DFT results

SrSc2ZrO6 in P-3m1 / PET-OMAD-S (machine-learned potential) / isotropic shear modulus μ (Hill approximation) 52.31 GPa / VRH-averaged elastic modulus E 140.1 GPa / single-crystal elastic constant C11 204.5 GPa / single-crystal elastic constant C12 103.3 GPa / single-crystal elastic constant C13 111.3 GPa / single-crystal elastic constant C33 248.6 GPa